We ran rSCAN on YRe2SiC (space group Cmcm) and found that its density of states within about 0.2 eV of the Fermi level is 0.416 states/eV per atom.